Calculated properties

ScBi [Fm-3m], on the lattice of ScSb by WC -> DOS within ~0.2 eV of E_F 0.194 states/eV per atom, mean carrier speed at the Fermi energy 6.851 10⁵ m/s
zincblende SiC, -1.6% uniaxial strain along [110] by GW (G0W0@PBE) -> theoretical direct band gap 5.465 eV [experimental value: unstrained SiC (3C, F-43m): smallest direct gap 6.0 eV (298 K)]
CaF2 [Fm-3m] by DFT (PBEsol) -> shear modulus (VRH average) 42.22 GPa, E_VRH 109.0 GPa, elastic stiffness c11 166.8 GPa, elastic stiffness c12 47.02 GPa, elastic stiffness c44 33.32 GPa [experimental value: shear modulus 42.4 GPa (fluorite, 298 K), Young's modulus 111 GPa (polycrystal, conventional grain size), C11 163.57 GPa (single crystal), C12 43.98 GPa (single crystal, 298 K), C44 34.7 GPa (cubic, single crystal, 298 K)]
TiMoN [I4̄m2] by PET-OMAD-S (machine-learned potential) -> minimum optical phonon frequency ω_min at the Γ point (imaginary modes negative) 185.3 cm^-1
AlB2-type VB₂ [P6/mmm] by DFT (PBEsol) -> elastic stiffness c13 134.5 GPa, elastic stiffness c33 511.5 GPa, elastic stiffness c44 243.0 GPa, Poisson's ratio (Voigt–Reuss–Hill average) 0.167, polycrystalline P-wave velocity 11.06 km/s, speed of sound (shear waves, polycrystal) 6.993 km/s
HfZrTi₂N₂ [Amm2] by DFT (PBEsol) -> EPC constant λ 0.386, electronic mean free path ℓ at 300 K 5.104 nm
Cu2O [Pn-3m], -1.5% biaxial strain in the (001) plane, other dimensions held by LDA (VWN) -> theoretical direct band gap 0.649 eV [experimental value: unstrained Cu2O (cuprite, Pn-3m): band gap 2.1 eV]
RhCuAl₂ [P4/mmm] by MACE-MPA-0 (machine-learned potential) -> elastic stiffness c44 91.28 GPa, Poisson's ratio (Voigt–Reuss–Hill average) 0.312, polycrystalline P-wave velocity 5.877 km/s, speed of sound (shear waves, polycrystal) 3.070 km/s, Debye characteristic temperature from elastic data 431.6 K